When the (100) surface of SrSeO3 (P21/m) (8.4 Å film) is calculated with LDA, the valence band maximum below the vacuum level is 5.56 eV.
When Ba₂Sc₂O₅ (Pbam, #55) is calculated with N12-SX, the calculated largest energy gap near the Fermi level is 4.252 eV and the calculated E_LUMO − E_HOMO is 4.252 eV.
We ran r²SCAN+rVV10 on silver incorporated on the copper sublattice in Pt₂CuAl (P4/mmm, #123) (site fraction 1/8) and found that its substitution energy is 0.90 eV.
We ran r2SCAN on Ag₆InSb (P4/mmm, #123) and found that its mean density of states in a window of roughly ±0.4 eV centred on EF is 0.263 states/eV per atom.
We ran r2SCAN on Nb substituting for Ge in rutile GeO2 (P42/mnm) (1 in 8) and found that its total spin moment per cell is 1 Bohr magnetons and its maximum spin magnetic moment on a single atom is 0.531 Bohr magnetons.
When a neutral Ag-on-Al antisite in BaAg2AlSe4 (I222) (32-atom cell) is calculated with r2SCAN, the average outward breathing displacement of the defect's nearest neighbours is 0.196 angstrom and the largest displacement magnitude among host-lattice atoms is 0.507 angstrom.
When La₂YNi₂B₂N₃ (I4/mmm, #139) is calculated with PBEsol, the C33 is 237.4 GPa, the C44 is 91.28 GPa, the VRH Poisson's ratio is 0.300, the longitudinal acoustic velocity (polycrystalline average) is 6.229 km/s, the shear sound speed (polycrystalline) is 3.330 km/s and the θD from the mean sound velocity is 470.7 K.
We ran r2SCAN on a neutral H interstitial in ScCu2O4 (I41/a) (28-atom cell) and found that its largest displacement magnitude among host-lattice atoms is 0.234 angstrom.
When a (010)-oriented surface of SiC (carborundum) (Amm2, #38) (film 9.4 angstroms in thickness) is calculated with PBEsol+D3, the workfunction is 4.37 eV. As measured, SiC (phase not stated) has a work function of 3.5 eV (thermionic emission).
We ran r2SCAN on a neutral Cu interstitial in CrF5 (C2/c) (36-atom cell, Cr-rich) (remark: doubtful: it includes the strain energy of another functional's geometry) and found that its defect formation enthalpy ΔHf is -4.14 eV.
When a thin (101)-oriented layer of Ti₂Pd (thickness ≈ 12 Å, Mg substituted for the outermost Ti) is calculated with HSE06, the calculated band gap Eg is 0.00 eV.
We ran PBEsol on a (100)-oriented surface of HfCoAs (Pnma, #62) (film 9.6 angstroms in thickness) and found that its surface energy σ is 2.32 J m⁻².
When the (110) surface of Y2RuCo (Fm-3m) (7.1 Å film) is calculated with PBEsol+DMFT, the max. long-lived d moment (PM state) is 0.922 Bohr magnetons, the highest instantaneous on-site magnetic moment of the d electrons is 1.575 Bohr magnetons and the quasi-particle mass in units of the bare band mass is 2.033.
We ran r2SCAN on LiCu₄Zn₄ (I4/mmm, #139) and found that its mean density of states in a window of roughly ±0.4 eV centred on EF is 0.257 states/eV per atom.
We ran PBEsol+DMFT on Mn₃Ge (Pm3̄n, #223) and found that its max. long-lived d moment (PM state) is 1.053 Bohr magnetons, its highest instantaneous on-site magnetic moment of the d electrons is 2.224 Bohr magnetons and its quasi-particle mass in units of the bare band mass is 2.314.
We ran HISS on Ca₂NCl (calcium nitride chloride) (P6₃/mmc, #194) and found that its calculated band gap Eg is 4.22 eV.